First-principles data

[scalar-relativistic CCSD(T)] single gas-phase pair of neutral Kr and Te atoms, lowest-energy electronic solution found, head-on encounter, energy as E_CM (remark: not checked against measurements): r_min at 1000 eV = 0.690 angstrom, r_min at 3000 eV = 0.4836 angstrom
[r²SCAN on r²SCAN+rVV10 geometries] amorphous InGaZnO4 with a surface OH density of 6.9 nm⁻², intact adsorbed TaCl5, adsorbed at an areal density of 0.86/nm² (remark: one small patch, and a learned potential made the glass; the surface is metastable, as it has a lower form; at best metastable, as a reacted form is lower; a bond of the surface opens): adsorbate-induced vacuum level shift relative to the adsorbate-free surface = 1.29 eV
[ωB97M(2) with measured sublimation enthalpies] reaction Rh(EtCp)(cod)(g) + 9/4 CH3OH(g) → Rh(s) + 15/2 C2H4(g) + 9/4 CO(g), cod: 1,5-cyclooctadiene (remark: the same calculation in ωB97M-V missed its lab check): ΔH_298K for the reaction = 5.19 eV
[ωB97X-D3(BJ)] gas-phase protolysis Cu(acac)2 + CH3OH → Cu(CH3O)(acac) + Hacac, Hacac: acetylacetone (enol), acac: acetylacetonate: r_Cu–O (new bond in product 1) = 1.77 angstrom, BO_Mayer(Cu–O) of the new bond in product 1 = 0.97, partial atomic charge (Hirshfeld) on Cu in product 1 = 0.64 e, new H–O bond length in the second product = 1.01 angstrom, H–O Mayer bond order in the second product (new bond) = 0.86
[r²SCAN+rVV10//rev-vdW-DF2] surface reaction MoNCl4(ads) → MoNCl3(ads) + Cl(ads) on the Mo/N-terminated (001) plane of β-Mo2N (remark: this method puts whole depositions too far uphill): reaction energy with each species adsorbed separately = -1.23 eV
[DFT (PBEsol)] HfO2(-111) (monoclinic, hydroxylated, terminal OH 2.3/nm², bridging OH 2.3/nm²), band of the bend of OH bonded to two Hf (the 2nd highest in wavenumber of 5 such; 2 modes per cell) at the reacting site after the step (O)2HfCl2* + H2O → (O)2HfCl(OH)* + HCl (earlier: HfCl4 binds at O-H and loses Cl as HCl, then the grafted group loses Cl as HCl to another O-H), 1.3 nm² per periodic cell (remark: not checked against measurements; the product may have lower forms): IR band intensity per simulation cell (electric field along the surface normal) = 40 km/mol
[B2GP-PLYP-D3(BJ)//ωB97X-D3(BJ)] gas-phase dissociative electron attachment e⁻ + AlMe2(NHtBu) → AlMe2⁻ + NHtBu (remark: not checked against measurements): thermochemical threshold E_th(0 K) = 3.57 eV
[r2SCAN meta-GGA] In-Ga-Zn oxide (amorphous, 3:1:1 metal atomic ratio), In atom (bonded to 5 O; 3.24 Å from the defect) at interstitial H (charge -1; as H on metal; nearest metals In at 1.9 Å, In at 2.1 Å, In at 2.9 Å, In at 3.2 Å and In at 3.7 Å) (remark: such values missed their lab check, which had only other elements; a learned potential made the glass; usually not the lowest form at this charge; includes a lasting rearrangement of the glass): quadrupole coupling constant C_Q of ¹¹⁵In = -328 MHz, asymmetry parameter η of the electric field gradient tensor = 0.87
[HSE06 on r²SCAN+rVV10 geometries] sodium metaniobate (Cc, No. 9) (remark: functionals give different space groups): theoretical energy gap = 4.30 eV [experiment: NaNbO3 (orthorhombic perovskite, Pbcm): band gap 3.45 eV]
[r²SCAN+rVV10] unsupported 8-cation-layer slab model of the rutile (P42/mnm) GeO2 (100) surface, bare surfaces (remark: not checked against measurements): effective coordination number in cation layer 1 from the surface, averaged over both faces = 4.8, effective coordination number in cation layer 2 from the surface, averaged over both faces = 6.0, effective coordination number in cation layer 3 from the surface, averaged over both faces = 6.0, effective coordination number in cation layer 4 from the surface, averaged over both faces = 6.0
[RPBE//rev-vdW-DF2] an adlayer of Al(CH3) on W(110), 1.14 nm² cell (remark: not checked against measurements; a forced packing, past saturation): ΔE_f per adsorbate at 11.4 nm^-2 vs. Al(s), CH4(g), H2(g), mean = 0.20 eV, ΔE_f per adsorbate at 12.3 nm^-2 vs. Al(s), CH4(g), H2(g), mean = 0.52 eV
[ωB97M-V/SMD//B3LYP-D4] Si-O bond breaking by H2PO4⁻(aq) in SiO2 modeled as a Si(OH)3-OSiH3 cluster, 3 additional explicit H₂O, etchant at 1 mol L⁻¹, associative reaction path (remark: this method missed its lab check): Δ‡G at 25 °C (greatest increase from the reactants or any preceding local minimum) = 61.8 kJ/mol, log10 k (Eyring, per bond, k in s⁻¹, 25 °C, 1 M etchant) = 2.0, log k_2 (Eyring, per bond, k_2 in M⁻¹ s⁻¹, 25 °C, infinite dilution) = 2.0
[ωB97M(2)//PBE0-D3(BJ)] gas-phase reaction WOCl4 + SiH4 → W(O)HCl3 + SiH3Cl (remark: not checked against measurements): heat of reaction at 298 K (ΔH, negative if exothermic) = -5.7 kJ/mol
[rev-vdW-DF2 with HSE06 band edges] c-diindium trioxide, Zn at an interstitial site, Δμ_i = 0 for all elements, relative to the elemental phases (remark: a lower state may be missing; not checked against measurements): defect formation energy at mid-gap = -0.61 eV, favored charge state for the Fermi level at the gap center = 2 e
[ωB97X-D3(BJ)] the transition state of the gas-phase ligand exchange SiH(CH3)3 + AlH3 → SiH2(CH3)2 + AlH2(CH3), singlet path: magnitude of the imaginary vibrational frequency = 294 cm-1, length of the extra silicon-aluminum bond connecting the two reaction partners = 2.65 angstrom, Mayer bond order of the additional Si–Al bond between the two reactants = 0.30, Hirshfeld fragment charge (first reactant) = 0.09 e
[RPBE] Al segregant at the N-terminated Ir(111)/TiN(111) coincidence interface, area per solute 1.02 nm², supercell with 16:13 surface cells, rotation angle 13.9°, in-plane strains in TiN of 0.8% and 0.8% (remark: not checked against measurements; an idealized interface, with no sites tried inside the TiN): solute binding energy at the most stable site relative to a substitutional site in bulk Ir, negative if bound = -0.77 eV
[PBEsol ΔSCF on HSE06 geometries] HfO2/GaN(0001) interface, N atom (bonded to 4 Ga at 1.92 to 1.96 Å; 1.6 Å into the GaN from the interface at the Ga face (0001) of GaN) in a stack (remark: atoms' shifts narrowly missed their lab check; one small model of the interface): ΔBE(N 1s) vs. the GaN interior mean = 0.09 eV, initial-state contribution to the N 1s core-level shift relative to the mean line inside the GaN = 0.06 eV, final-state (relaxation) component of the N 1s chemical shift referenced to the mean peak position inside the GaN = 0.03 eV
[r²SCAN+rVV10] methyl-terminated OSG (SiCOH) with Me/Si ≈ 0.67 (Si27C18O45H54 cell), reaction Si-O + HBr → Si-Br + H-O of one molecule with one Si-O bond, at a typical Si–O–Si linkage of 139°, breaking bond 1.62 Å, target Si bonded to 4 O, leaving O to 2 Si (remark: this method missed its lab check on reaction energies; the glass is a bond-switching model): overall reaction energy from the free gas molecule and guest-free glass to the product (negative if downhill) = 0.41 eV
[HSE06 ΔSCF on r²SCAN+rVV10 geometries] NH2- and H-passivated Si(100)-2×1 (one of each per dimer, NH2 lining one side of the row and H the other), Cl atom (bonded to Si of the surface) of reacted Cl2 (split into Cl (on Si) and Cl (with no bond to the surface)), adsorbed at an areal density of 0.85/nm² (remark: not checked against measurements; other products may be lower): Cl 2p3/2 core-level shift with respect to Cl bound to another Cl in gaseous Cl2 = -4.52 eV
[PBE0-D3(BJ)//ωB97X-D3(BJ)] gas-phase CO⁺ formation via e⁻ + ZrCl4(CO) → ZrCl4 + CO⁺ + 2e⁻ (remark: not checked against measurements): thermochemical threshold E_th(0 K) = 14.25 eV
[r²SCAN-D4//ωB97X-D3(BJ)] gaseous MoO2Cl(NEt2), name: chloro(diethylamido)dioxomolybdenum (remark: not checked against measurements): vertical IP = 9.07 eV, E(neutral) − E(anion) with both at the neutral equilibrium geometry = 0.47 eV, AEA = 1.45 eV, first VDE of the corresponding monoanion = 2.30 eV
[r²SCAN ΔSCF on r²SCAN+rVV10 geometries] bare (110)-oriented molybdenum surface, C atom (bonded to O and Ru, and to 3 Mo of the surface; one of 3 alike) of intact adsorbed tricarbonyl(2,3-dimethylbutadiene)ruthenium, adsorbed at an areal density of 0.89/nm² (remark: not checked against measurements; at best metastable, as a reacted form is lower): C 1s XPS chemical shift vs. C bonded to O and Ru in the free Ru(dmbd)(CO)3 molecule, corrected by adding the bare surface's work function = -3.67 eV, initial-state part of the C 1s shift (relative to C bonded to O and Ru in gaseous Ru(dmbd)(CO)3, after adding the adsorbate-free surface's work function) = -0.19 eV, final-state (screening) part of the C 1s shift (relative to C bonded to O and Ru in gaseous Ru(dmbd)(CO)3, after adding the adsorbate-free surface's work function) = -3.48 eV
[r²SCAN+rVV10] free-standing α-Al2O3 in the corundum structure (R-3c, (01-12) slab, thickness = 3 cation layers), pristine surface, indexed using lattice parameters 4.8, 4.8 and 13.0 Å (remark: not checked against measurements): average bond length d_avg in cation layer 1 counted from the side where the vacuum level is higher = 1.782 angstrom, average bond length d_avg in cation layer 2 counted from the side where the vacuum level is higher = 1.897 angstrom, average bond length d_avg in cation layer 3 counted from the side where the vacuum level is higher = 1.848 angstrom
[ωB97M-V//ωB97X-D3(BJ)] the gas-phase dissociative electron attachment e⁻ + MgMe2 → MgMe⁻ + CH3 (remark: not checked against measurements): thermochemical threshold E_th(0 K) = 1.94 eV
[r²SCAN-D4//ωB97X-D3(BJ)] gaseous MoOF2⁻, doublet, anion of: difluorooxomolybdenum: quartet-state electronic energy with respect to the doublet state = 0.26 eV
[r2SCAN meta-GGA] Ge (Fd-3m) with B on 1.85% of the Ge sites (8.1×10²⁰ cm⁻³), periodic array of neutral dopants, at the undoped r2SCAN lattice, no spin-orbit coupling, conduction band edge taken at L (remark: the same calculation in HSE06 missed its lab check; the band edge that is followed isn't the host's outermost in this method): theoretical Δ(E_C − E_V) on doping for the host-like band edges = -0.031 eV
[r²SCAN with semicore states] amorphous gallium-zinc oxide (1:2 Ga:Zn), Zn atom (bonded to 4 O at 1.94 to 2.05 Å), sample 1, generated by quenching, no defect introduced (remark: such values missed their lab check; a learned potential made the glass): nuclear quadrupole coupling constant C_Q of ⁶⁷Zn = -14.0 MHz
[ωB97X-D3(BJ)] Rh(CO)2 + CH3Cl abstraction channel of the gas-phase RhCl(CO)2 + CH3 reaction: length of the first reactant's rhodium–chlorine bond undergoing reaction = 2.24 angstrom, MBO(Rh–Cl) for the reacting bond in the first reactant = 0.84, net charge on the Rh atom in reactant 1 by Hirshfeld partitioning = 0.27 e
[r²SCAN-D4//ωB97X-D3(BJ)] gaseous Rh(cod), name: (1,5-cyclooctadiene)rhodium (remark: not checked against measurements; a ground state's spin is unsure): AEA = 0.10 eV, first VDE of the corresponding monoanion = 0.32 eV
[harmonic transition-state theory on r²SCAN+rVV10//rev-vdW-DF2] SiH3SiH2* → SiH3* + SiH2* on Si-terminated NbSi2(10-12) (remark: the same calculation in rev-vdW-DF2 missed its lab check on barriers; the surface itself rearranges; the barrier may be far too high, as the path may not begin at the reactant's lowest pose): log₁₀ of the forward rate constant k_f (s⁻¹) at 200 °C = 3.2, log₁₀ of the forward rate constant k_f (s⁻¹) at 300 °C = 5.0, log₁₀ of the forward rate constant k_f (s⁻¹) at 400 °C = 6.2, log₁₀(k_−1/s⁻¹), reverse step, per site with θ = 1 for each reacting adsorbate, T = 300 °C = 2.4
[r2SCAN meta-GGA] palladium monosilicide (Pnma, No. 62), Pd vacancy defect: point-defect relaxation volume from a 96-site supercell calculation = -6.4 Å³
[DFT (PBEsol)] cadmium-doped ZnO, rocksalt phase, doping level 25% of cation sites, zero pressure, one Zn36Cd12O48 SQS (remark: the same calculation in r2SCAN+rVV10 missed its lab check): total energy difference with respect to the wurtzite phase = 184.3 meV per formula unit